At the r2SCAN+rVV10 level, the reaction RuO4 → RuO4* (between the inhibitors) at a full inhibitor layer of butanethiol (bound by BuSH → C4H9S* + ½ H2; 5.7 per nm²) on bare Ru(0001) (1.57 nm² cell) (remark: not checked against measurements; the adsorbed precursor is ionized, so this holds only at about one per cell; the inhibitors move aside, over an unknown barrier; the top may be a constrained point on the way into the layer) shows a transition-state energy relative to the adsorbed state of 1.39 eV.
At the r²SCAN level, an In atom (neighbours O at 2.06, 2.06, 2.15, 2.20 and 2.26 Å; nearest metal Ga at 3.17 Å; 2.33 Å from the defect) at an O vacancy (charge +2; the missing O was bonded to 3 In; nearest metals In at 1.9 Å, In at 2.3 Å, In at 2.3 Å, Ga at 3.0 Å and Ga at 3.5 Å) in amorphous InGaZnO4 quenched at 3 K/ps (remark: such values missed their lab check, which had only other elements; a learned potential made the glass) shows a ¹¹⁵In NQCC (C_Q) of 214 MHz and an asymmetry parameter η of the electric field gradient tensor of 0.78.
At the HSE06-D3(BJ)//r2SCAN+rVV10 level, the etch step (*Ge)GeF3 + HF(g) + NH3(g) → *GeH + GeF4(g) + NH3(g) (HF breaking the last Ge-Ge back bond, with NH3 as the proton's relay; once the site has reacted with 2 HF) on Ge(110) with one H bonded to every outermost Ge atom (1.36 nm² cell) (remark: r2SCAN+rVV10 missed its lab check on barriers; a higher saddle may lie on the way; a lower path may exist; the saddle covers only a later part of the step) shows an intrinsic barrier from the adsorbed state of 0.78 eV and a TS energy relative to separated reactants of -0.21 eV.
According to ωB97M-V/SMD//B3LYP-D4, the fourth transition state in the aqueous cleavage of the Si-N bond of Si(NH2)F2-N(SiH3)2 (a cluster model of silicon nitride) by OH⁻ (3 further explicit waters, etchant at 1 mol/L, associative path; at this point: H transfer) has a Wiberg bond order between the central Si and the leaving N of 0.43, an IAO atomic charge at the Si centre of 1.85 e and a charge of the departing N atom in the intrinsic atomic orbital basis of -1.19 e.
According to DD-PBE0, missing oxygen atom in amorphous In-Ga oxide with an In-to-Ga atomic ratio of 1:5 (180-atom sample no. 2) (remark: a learned potential made the glass; not checked against measurements) has a long-range diffusion barrier relative to the most stable site, q = +2 of 1.44 eV.
According to PBE0-D3(BJ)//ωB97X-D3(BJ), electron-attachment-induced NH2 loss from gas-phase SnH(NH2)2 giving SnH(NH2)⁻ (remark: not checked against measurements) has a thermochemical reaction threshold ΔE(0 K) of 1.03 eV.
According to PBEsol ΔSCF on r2SCAN+rVV10 geometries, a C atom (in C7H9Ru; bonded to 3 C and Ru) of the adsorbed product of the step O-H* + Ru(EtCp)2 → O-Ru(EtCp)* + EtCpH on hydroxylated α-Al2O3(0001) (15.3 bridging OH/nm²) (coverage 0.73 per nm²) (remark: its lab check passed, but had no case like this; the product may have lower forms) has a C 1s core ionization energy (relative to the vacuum level of the surface with no adsorbate, calibrated using one experimental peak) of 288.93 eV.
According to r²SCAN, an O atom (bonded to 2 Ga and 1 Zn; 3.28 Å from the defect) at an O vacancy (charge +2; the missing O was bonded to 2 In and 2 Zn; nearest metals In at 2.0 Å, In at 2.2 Å, Zn at 2.7 Å, Zn at 3.2 Å and Zn at 3.7 Å) in amorphous In-Ga-Zn oxide (In:Ga:Zn = 1:3:2) (remark: such values missed their lab check; a learned potential made the glass) has a ¹⁷O quadrupolar coupling constant C_Q of 5.94 MHz and an asymmetry parameter η of the electric field gradient tensor of 0.37.
According to r²SCAN, an extra In atom in amorphous SiO2 with one OH group to six Si (charge +1, mean over cells' lowest sites) (remark: this method missed its lab check; the glass is a bond-switching model) has a shortest In–X distance (X = any atom) of 2.57 Å.
According to TASK on r2SCAN geometries, Ti-doped InGaZnO4 (R3m, 4% of Ga sites, 4.9×10²⁰ cm⁻³) (crystal with Ga and Zn in separate layers, periodic array of neutral dopants, at the undoped r2SCAN lattice, no spin-orbit coupling) (remark: not checked against measurements) has a mean energy of the lowest Ti d level in the conduction band (above the valence band edge) of 3.50 eV, a bottom of the lowest Ti d level in the conduction band (above the valence band edge) of 3.50 eV, a top of the lowest Ti d level in the conduction band (above the valence band edge) of 3.51 eV, a filling of the lowest Ti d level in the conduction band of 0.0 % and a share on Ti of the lowest Ti d level in the conduction band of 86 %.
According to LAK on r2SCAN geometries, an O atom (bonded to 3 In and 1 Zn at 1.98 to 2.15 Å) in amorphous In-Zn mixed oxide with a molar In-to-Zn ratio of 1:2 (defect-free, quenched sample 1) (remark: such values missed their lab check; a learned potential made the glass) has a ¹⁷O quadrupolar coupling constant C_Q of 1.51 MHz.
According to RPBE on rescaled rev-vdW-DF2 geometries, Ag_Si in RhSi(011) (MnP type, Si termination, depth 2.6 Å) (axes b < a < c) (remark: the same calculation in rev-vdW-DF2 missed its lab check on pure metals) has a substitution energy of Ag for Si relative to bulk Ag and bulk Si of 3.26 eV and an impurity segregation energy, E(this site) − E(same site type 4.2 Å deep) of -0.17 eV.
According to LAK on r2SCAN geometries, a Zn atom (neighbours O at 1.79, 1.92 and 1.98 Å; nearest metal Zn at 2.58 Å; 2.53 Å from the defect) at an O vacancy (charge +2; the missing O was bonded to 4 Zn; nearest metals Zn at 2.4 Å, Zn at 2.5 Å, Zn at 2.5 Å, Zn at 2.6 Å and Zn at 2.8 Å) in amorphous In-Zn oxide (In:Zn = 1:3) (remark: such values missed their lab check; a learned potential made the glass) has a ⁶⁷Zn quadrupole coupling C_Q (eQV_zz/h) of 50.7 MHz and an asymmetry parameter η of the electric field gradient tensor of 0.72.
At the r2SCAN+rVV10 level, a 5-atom Sn cluster on monolayer MoS2 (lowest flat-lying form) shows a shortest Sn-Sn bond length in the cluster of 2.89 Å, a d_min to surface S of 2.71 Å, a qB(cluster) of 0.79 e, a net Hirshfeld spin moment of the cluster of 0.0 Bohr magnetons and a cluster–support adhesion energy, E_adh (gas-phase cluster fixed in the adsorbed geometry as reference, positive for binding) of 1.47 eV.
According to PBE0-D3(BJ)//ωB97X-D3(BJ), the gas-phase ion-pair formation e⁻ + NsBu2 → CH3CH2CHNCH(CH3)CH2CH3⁺ + CH3⁻ + e⁻ (parent molecule: di-sec-butylaminyl radical) (remark: not checked against measurements) has a thermochemical reaction threshold ΔE(0 K) of 9.13 eV.
According to rev-vdW-DF2//r2SCAN+rVV10, ClF3 on F-terminated wurtzite ZnO(10-10), 11.9 F per nm² (coverage 0.75 per nm², reacted: split into F2Cl (on O and Zn) and F (on Zn), 1 Cl-F bond opened) (remark: not checked against measurements; the surface is metastable, as it has a lower form; other products may be lower) has an E_ads for reactive adsorption from the gas phase (negative if exothermic) of -1.17 eV.
According to r2SCAN+rVV10, polar orthorhombic (Pca21) HfO2 with Gd on 6.25% of the cation sites and Nb on 6.25% of the cation sites (stress-free, one quasi-random Hf28Gd2Nb2O64 cell, uniform polarization reversal with oxygen crossing the cation planes, through Pbcm) (remark: this method missed its lab check; real films switch at far lower fields) has an intrinsic coercive field from the maximum slope of the switching path, forward of 17.1 MV/cm and an Ec,int from the path's maximum slope, backward direction of 16.9 MV/cm.
At the r2SCAN on PBEsol geometries level, randomly placed O atoms on N sites in TaN in Fm-3m (5.8 per 100 lattice sites, or 12% of the N sites) (remark: the perfect host distorts too; many defects may have changed form on relaxing; a cell changed shape, which a film might not allow; not fully relaxed) shows an approximate relative contribution of tantalum to the PDOS at EF of 87 %, an approximate relative contribution of nitrogen to the PDOS at EF of 12 % and an approximate relative contribution of oxygen to the PDOS at EF of 1 %.
At the rev-vdW-DF2 level, the dissociation of adsorbed RhH(PF3)3 into adsorbed Rh(PF3)3 and H on the Al/Rh-terminated RhAl(110) surface (remark: this method puts whole depositions too far uphill) shows a ΔrE for separately adsorbed species of -0.17 eV.
At the optB88-vdW//rev-vdW-DF2 level, H adsorbed on the Si-terminated (112) surface of tetragonal MoSi2 with 19.4 preadsorbed Mo atoms per nm² (1.24 nm² cell) (remark: the same calculation in rev-vdW-DF2 missed its lab check on clean surfaces; an adsorbed state may be short-lived) shows a ΔEf (vs. H2(g)) of -0.71 eV and a change in adsorption energy relative to the clean surface (positive = weaker binding) of -0.17 eV.
According to ωB97M-V//ωB97X-D3(BJ), the gas-phase dissociative electron attachment e⁻ + BF3(OMe2) → BF2(OMe2)⁻ (as loosely held pieces) + F (remark: not checked against measurements) has a thermochemical reaction threshold ΔE(0 K) of 6.46 eV.
According to PBEsol, the Zr vacancy on Al-terminated P6/mmm Zr4Al3(0001) (ideal cut, lowest-energy termination) (remark: not checked against measurements; its lowest form is Al vacancy plus Al on Zr's site) has an effective formation energy, measured from the perfectly stoichiometric bulk crystal at 300 °C of 3.04 eV.
At the PBE0-D3(BJ) level, the gas-phase reaction Ir(CH2CHCH2)(CO)3 → Ir(CH2CHCH2)(CO)2 + CO (remark: not checked against measurements) shows a heat of reaction, ΔH, at 298 K of 86.1 kJ/mol and a ΔrS at 298 K, 1 bar of 152 J/(mol K).
At the HSE06 on r2SCAN geometries level, a Ga atom (bonded to 5 O; to 4 O without the defect; 3.59 Å from the defect) at an O vacancy holding one H (charge -1; as H on metal; the missing O was bonded to 2 In and 1 Ga; nearest metals In at 2.0 Å, In at 2.0 Å, In at 3.4 Å, In at 3.4 Å and In at 3.5 Å) in amorphous In-Ga mixed oxide with a molar In-to-Ga ratio of 3:1 (remark: such values missed their lab check; a learned potential made the glass; metals trap two of the electrons, and in HSE06 such forms are almost never as stable as charge +1) shows a ⁷¹Ga quadrupolar coupling constant C_Q of -5.7 MHz.
According to RPBE//r2SCAN+rVV10, HBr-covered rutile TiO2(110) (1.7 HBr/nm², initially bare) (1.15 nm² cell) (remark: sensitive to the slab's thickness) has a vacuum-level shift ΔE_vac from the unmodified surface, with the slab-interior potential as reference of 0.32 eV.
According to HSE06 (partly with r2SCAN force constants) + T-matrix and Boltzmann transport, the Li interstitial (Li_i) in MgO (charge +1, no free-carrier scattering, 1e20 defects/cm³) (remark: the same calculation in r2SCAN missed its lab check on dopants that give free carriers; the defect's scattering is probably a little low) has a phonon heat conductivity at a temperature of 200 K of 64.8 W/(m K), a phonon heat conductivity at a temperature of 400 K of 32.8 W/(m K) and a phonon heat conductivity at a temperature of 600 K of 21.6 W/(m K).
At the r²SCAN level, the 13 non-hydroxyl O atoms (those within 4 Å of the defect) at interstitial H (charge +1; as a hydroxyl; nearest metals Ga at 2.3 Å, In at 2.5 Å, In at 2.5 Å, Ga at 2.7 Å and Ga at 2.9 Å) in amorphous In-Ga oxide (In:Ga = 1:2) (remark: not checked against measurements; a learned potential made the glass; without the cell's charged background, about 0.2 eV higher per unit of positive charge) shows a mean initial-state O 1s core-level shift (CLS) in binding energy vs. the same atoms without the defect of 0.12 eV.
At the rev-vdW-DF2 level, a H2O adsorbate on Si-terminated CoSi2(111) bearing 10.8 O atoms nm⁻² (1.12 nm² cell) (remark: this method missed its lab check on clean surfaces; the surface itself rearranges; the layer rearranges into a lower form than its reference; the layer has a lower arrangement that the search missed; may include a further rebuilding of the surface) shows an adsorption energy, with more negative values meaning stronger binding of -0.79 eV and a change in adsorption energy relative to the clean surface (positive = weaker binding) of -0.45 eV.
At the DD-RSH-CAM level, the B interstitial (B_i) in 2H-MoSe2 (remark: a lower state may be missing; this method missed its lab check) shows a transition level ε(+1/0) measured from the VBM of 0.43 eV, a transition level ε(+1/0) measured down from the CBM of 0.95 eV, a transition level ε(0/-1) measured from the VBM of 0.71 eV and a transition level ε(0/-1) measured down from the CBM of 0.68 eV.
At the r2SCAN+rVV10 level, an inhibitor layer of octylphosphonic acid (bound by OctPO3H2 → PC8H18O3* + ½ H2) on clean (110) facet of Mo (1.54 nm² cell) (remark: this method missed its lab check on layers' densities and losses) shows a ΔE per molecule added, θ = 3.9 → 4.6 nm⁻² of -3.50 eV, a ΔE per molecule added, θ = 4.6 → 5.2 nm⁻² of -2.32 eV, a ΔE per molecule added, θ = 5.2 → 5.9 nm⁻² of -2.14 eV and a ΔE per molecule added, θ = 5.9 → 6.5 nm⁻² of 6.66 eV.
At the PBEsol (partly with r2SCAN force constants) + T-matrix and Boltzmann transport level, C-site Er in 3C-silicon carbide (charge +3, Er relaxed off the site, like an interstitial beside a vacancy, no free-carrier scattering, 1e20 defects/cm³, 300 K, relaxation-time approximation) (remark: the same calculation in r2SCAN missed its lab check on dopants that give free carriers; the defect's scattering is probably a little low; may not be converged in the phonon mesh; from a small supercell, whose images affect the defect strongly) shows an upper cutoff frequency for 50% of the cumulative phonon thermal conductivity of 4.7 THz and a Λph at 50% cumulative κph of 83 nm.
According to r2SCAN-D4//PBE0-D3(BJ), the gas-phase reaction [MgMe2]2 → 2 MgMe2 (remark: not checked against measurements) has an enthalpy change of dissociation at 298 K of 114.4 kJ/mol.